[transition-state theory on optB88-vdW//r2SCAN+rVV10 (no better than guessing on published processes)] bare Cu(111) vs. a-SiO2 (4.1 OH/nm²), initial uptake of tetrakis(tert-butoxo)hafnium after the inhibitor acetic acid (100 Pa; a layer with a one-molecule gap in each cell wherever it stays), precursor pressure of 10 Pa (remark: r2SCAN+rVV10 missed its lab check on sticking probabilities; first steps on ideal surfaces, not a film's selectivity; one patch of a glass that a learned potential made; the slab has a lower form; this approach missed its lab check on selectivity; uptake on Cu(111) is rough; uptake on SiO2 may be too high): log10 of the uptake rate on Cu(111) over that on SiO2 (150 °C) = -20.4